Computed values

PBEsol, with HSE06's band energies gives cubic Rb$_2$Sn$_2$S$_3$ (space group I2$_1$3) an ambipolar charge-carrier mobility (μ$_{amb}$) of 50 cm²/(V s). PBEsol, with HSE06's band energies gives orthorhombic Bi$_2$O$_2$S (space group Pnnm) an ambipolar charge-carrier mobility (μ$_{amb}$) of 33 cm²/(V s).